Simulation summary

Crystal  Case  Theory  Remark  Result
CCCHO(a) → HCO(a) + C2(a) on the molybdenum (110) surface  -  r2SCAN+rVV10//rev-vdW-DF2  not checked against measurements  reaction energy with each species adsorbed separately -0.54 eV
pristine Ru(0001)  reaction HfCpCl3 → C5H4Cl3Hf* + H* (by C-H scission; HfCpCl3 = trichloro(cyclopentadienyl)hafnium), 1.01 nm² cell  optB88-vdW//r2SCAN+rVV10  not checked against measurements  ΔE, separated reactants → adsorbed products, annealed surface -2.27 eV
a-SiO2 in the dried state (surface concentration of free OH: 1.4/nm²) with Si sites that are strained and exposed  reaction O-H* + Hf(NEtMe)4 → O-Hf(NEtMe)3* + HNEtMe (Hf(NEtMe)4 = tetrakis(ethylmethylamido)hafnium), 1.45 nm² cell  rev-vdW-DF2//r2SCAN+rVV10  not checked against measurements; one patch of a glass that a learned potential made; the path is probably at a poor site; the slab has a lower form  energy change of reaction from isolated reactants to adsorbed products -2.04 eV; ΔE_rxn (separated reactants → separated products) -1.58 eV; by-product desorption energy 0.46 eV